Within RPBE ΔSCF on r2SCAN+rVV10 geometries, a surface Ru atom (bonded to O and 9 Ru, and to Cl of the adsorbate; 1.1 Å below the adsorbate-free surface's top heavy atom; one of 4 alike) beside reacted SiCl4 (split into Cl2Si (on O and Ru) and 2 × Cl (on Ru)) on Ru(0001), with a quarter layer of O in hcp hollows (2×2) (coverage 0.99 per nm²) (remark: its lab check passed, but had no case like this; other products may be lower) is found to have a Ru 3d5/2 BE (vs. EF, one-point calibration to experiment) of 280.10 eV and a Ru 3d5/2 CLS relative to the substrate component of 0.11 eV.